| Compound | Case | Theory | Remark | Binding energy per atom relative to isolated adatoms (positive = bound) [eV] | Energy cost of splitting off one atom as an isolated adatom [eV] | Excess energy per atom relative to the bulk metal [eV] | Eb/n relative to isolated gas-phase atoms (positive = bound) [eV] | Splitting energy into 3-atom + 2-atom adsorbed clusters [eV] |
|---|---|---|---|---|---|---|---|---|
| adsorbed iron cluster of 5 atoms on clean TiN(100) | lowest-lying isomer found, unreacted with the support | r2SCAN+rVV10 | this method missed its lab check; its magnetic state differs between methods | 0.91 | 1.30 | 1.39 | 3.49 | 2.50 |